Within r²SCAN-D4//ωB97X-D3(BJ), the gas-phase dissociative electron attachment e⁻ + CoCp(CO)(CNMe) → CoCp(CO)⁻ + CNMe (CNMe: methyl isocyanide) (remark: not checked against measurements; the double hybrid and the other functionals disagree) is found to have a thermochemical threshold Eth(0 K) of 0.82 eV.
Within PBE0-D3(BJ)//ωB97X-D3(BJ), e⁻ + Y(iPr)Cl2 → YCl2⁺ + iPr + 2 e⁻ (gas-phase DI) (remark: not checked against measurements) is found to have a thermochemical threshold Eth(0 K) of 9.07 eV.
the gas-phase ion-pair formation e⁻ + BCl(NMe2) → BCl⁻ + NMe2⁺ (rearranged) + e⁻ was studied in CCSD(T)//ωB97X-D3(BJ) (remark: not checked against measurements), where its thermochemical threshold Eth(0 K) equals 9.43 eV.
Within r²SCAN-D4//ωB97X-D3(BJ), the gas-phase dissociative ionization e⁻ + LaCl3(NMe3) → LaCl2(NMe3) + Cl⁺ + 2 e⁻ (remark: not checked against measurements) is found to have a thermochemical threshold Eth(0 K) of 18.62 eV.
Within PBE0-D3(BJ)//ωB97X-D3(BJ), the gas-phase dissociative electron attachment e⁻ + Pt(MeCp)HMe2 → Pt(MeCp)HMe⁻ + CH3 (remark: not checked against measurements) is found to have a thermochemical threshold Eth(0 K) of 0.79 eV.
Within B2GP-PLYP-D3(BJ)//ωB97X-D3(BJ), the gas-phase ion-pair formation e⁻ + Zn(NMe2)2 → Zn(NMe2)⁻ + NMe2⁺ (rearranged) + e⁻ (remark: not checked against measurements) is found to have a thermochemical threshold Eth(0 K) of 7.36 eV.
Within ωB97M-V//ωB97X-D3(BJ), the gas-phase dissociative ionization e⁻ + Fe(chd)(CO)3 → Fe(chd)(CO)2 + CO⁺ + 2 e⁻ (chd: 1,3-cyclohexadiene) (remark: not checked against measurements; the double hybrid and the other functionals disagree; a ground state's spin is unsure) is found to have a thermochemical threshold Eth(0 K) of 15.96 eV.
Within PBE0-D3(BJ)//ωB97X-D3(BJ), the gas-phase dissociative electron attachment e⁻ + Mo(CO)5(NMe3) → Mo(CO)4(NMe3)⁻ + CO (remark: not checked against measurements) is found to have a thermochemical threshold Eth(0 K) of 0.43 eV.
the gas-phase dissociative ionization e⁻ + triaz → (CH3)2CHNNNC(CH3)2⁺ + H + 2 e⁻ (parent molecule: the neutral radical of the 1,3-diisopropyltriazenido ligand) was studied in CCSD(T)//ωB97X-D3(BJ) (remark: not checked against measurements), where its thermochemical threshold Eth(0 K) equals 9.41 eV.
gas-phase formation of a rearranged NiPr2⁺ ion via e⁻ + MgCl(NiPr2) → MgCl + NiPr2⁺ + 2e⁻ was studied in ωB97M-V//ωB97X-D3(BJ) (remark: not checked against measurements), where its thermochemical threshold Eth(0 K) equals 7.72 eV.
Within r²SCAN-D4//ωB97X-D3(BJ), the gas-phase ion-pair formation e⁻ + MgCl(NEtMe) → MgCl⁻ + NEtMe⁺ (rearranged) + e⁻ (remark: not checked against measurements) is found to have a thermochemical threshold Eth(0 K) of 6.65 eV.
Within CCSD(T)//ωB97X-D3(BJ), the gas-phase dissociative ionization e⁻ + OsO3F2 → OsO2F2⁺ + O + 2 e⁻ (remark: not checked against measurements; some of this molecule's thresholds have a large triples correction) is found to have a thermochemical threshold Eth(0 K) of 14.09 eV.